Simulation summary

rhombohedral As2 Ga5 N3 in No. 160 by GGA-PBEsol → volume 15.4 Å³/atom
orthorhombic Mg2 Ra1 S2 Se1 in No. 71 by GGA-PBEsol → volume 24.3 Å³/atom
orthorhombic Hf1 Ir2 Sc3 in No. 42 by HSE → volume 20.2 Å³/atom
cubic Ca3 In1 O1 in No. 221 by r²SCAN+rVV10 → volume 22.9 Å³/atom